1. ZrNiPtZn (I-4m2): r2SCAN meta-GGA imaginary part of the dielectric constant due to interband transitions at 0.5 eV 61, imaginary part of the dielectric constant due to interband transitions at 0.75 eV 46, imaginary part of the dielectric constant due to interband transitions at 1 eV 32, imaginary part of the dielectric constant due to interband transitions at 1.25 eV 24, imaginary part of the dielectric constant due to interband transitions at 1.5 eV 27, imaginary part of the dielectric constant due to interband transitions at 2 eV 25
2. HfMnB4 (P6/mmm): r2SCAN meta-GGA imaginary part of the dielectric constant due to interband transitions at 0.5 eV 56, imaginary part of the dielectric constant due to interband transitions at 0.75 eV 41, imaginary part of the dielectric constant due to interband transitions at 1 eV 33, imaginary part of the dielectric constant due to interband transitions at 1.25 eV 31, imaginary part of the dielectric constant due to interband transitions at 1.5 eV 25, imaginary part of the dielectric constant due to interband transitions at 2 eV 21